K2BeSnSe4 (space group I-42m)
functional: r²SCAN+rVV10
magnetic moment: 0.0 μB/atom

Ta2HfN2Se2 (space group P-3m1)
functional: r2SCAN
bulk modulus B_0: 67 GPa

RbZr2S3 (space group P-3m1)
functional: r2SCAN
shear elastic modulus: 40 GPa
modulus of elasticity: 103 GPa

In2AuPdRh (space group Cmmm), (100) slab
functional: r²SCAN+rVV10
E_surf: 1.4 J/m²